Compound	Symmetry	Case	Functional	Result
CaMg4HgSi	P4/mmm	-	DFT (r2SCAN)	width of the photon-energy range with indefinite permittivity 0.00 eV; metric chroma (C*) 11; L* value 78; a* 7; CIELAB b* -8; lowest principal plasma energy 3.91 eV
Li3Nb3MoRu4Ge4	R3m	-	hybrid DFT (HSE06)	calculated band gap 0.60 eV
Be7GeN6	C222	temperature: 300	DFT (r2SCAN)	lattice thermal conductivity along the most conductive direction at 300 K (BTE, r2SCAN) 34.45 W/m·K; κ_L (avg., isotopically pure, 300 K, r2SCAN-BTE) 32.59 W/m·K; four-phonon contribution to the total scattering rate of heat-carrying phonons at 300 K (BTE, r2SCAN) 1.9 %; phonon MFP at 50% of cumulative κ_L at 300 K from the Boltzmann transport equation with r2SCAN 96.7 nm; r2SCAN-BTE κ_l ∥ a at 300 K 27.14 W/m·K; κ_ph(300 K) parallel to b from the Peierls–Boltzmann equation at the r²SCAN level 34.45 W/m·K
Ce2CH2	P-3m1	-	r2SCAN+D4	ΔH_f -0.54 eV/atom
K3Na2LiAsP17	P1	-	hybrid DFT (HSE06)	ΔH_f -0.35 eV/atom
RuSi2	Cmce	temperature: 300, carriers: holes, doping: 19	DFT (r2SCAN)	effective PO phonon energy ħω_PO 51 meV; longitudinal modulus used as AMSET input 365 GPa
Pd6Ga2O9	P2/m	-	DFT (r2SCAN)	mean atomic volume 11.9 Å³ per atom
Mn2TiO6	P-31m	-	DFT (r2SCAN)	mean atomic volume 11.4 Å³ per atom
PSe(20-1) surface	P2_1/c	-	r2SCAN+rVV10	E_surf 0.15 J m-2
Mg2IrAg	P4/mmm	-	DFT (r2SCAN)	ΔH_f -0.31 eV/atom
Cs5Tl3Ni8Cr12O48	R3	temperature: 300	Boltzmann equation in r2SCAN+U	mean relative phonon linewidth at 300 K (r2SCAN+U) 6.2 %; fraction of the lattice thermal conductivity from wave-like tunneling at 300 K in r2SCAN with a Hubbard U correction 71 %
CaLa3ZnAl5Th4Si6O10	R3m	-	hybrid DFT (HSE06)	calculated band gap 0.00 eV
Fe3O5	Cmcm	-	DFT (r2SCAN)	shear modulus of elasticity 65 GPa; Young modulus 174 GPa
AgZn2GaSe4	I-42m	-	DFT (r2SCAN)	mean atomic volume 23.8 Å³ per atom
InGa2N3	Imm2	temperature: 300	r2SCAN+rVV10	r2SCAN BTE lattice thermal conductivity along c at 300 K 78.45 W/m·K
AlAsO4	Cmmm	temperature: 300	DFT (r2SCAN)	r2SCAN BTE lattice thermal conductivity along c at 300 K 66.91 W/m·K